Computed values

[PBE+SOC] rhodium, (001) thin film, about 12 Å thick, with Pt for the outermost Rh: work function Φ = 5.47 eV